DFT results

## MoSi₂ [No. 139], cleavage along a (001) plane doped with W at Mo sites, C11b, W areal density 2.44 atoms/nm², i.e. 1 per 4 primitive cells of the cleavage plane, no net charge, cleavage between layers separated by 1.33 Å, symmetric Si termination
r2SCAN+rVV10 on r2SCAN geometries results
remark: not checked against measurements
change in the relaxed work of separation per W atom (its segregation energy from the crystal to the new surface, negative if it embrittles): 0.16 eV
relative change in the relaxed work of separation (from the pure crystal's): 1.1 %
relaxed work of separation (both faces together): 5.54 J/m²